Computed values

## diamond cubic Si [Fd-3m], C on Si's site next to interstitial Co, charge 0, spin 1/2, about C2v symmetry, nucleus: Si with 4 Si at 2.33 to 2.40 Å and 1 Co at 2.34 Å, 2.34 Å from the atom with the most spin, mean of 2 alike
PBEsol on HSE06 geometries results
remark: the isotropic part lacks core polarization
isotropic ²⁹Si hyperfine coupling a: -2.32 MHz
axial ²⁹Si hyperfine coupling b (A∥ = a + 2b): -5.43 MHz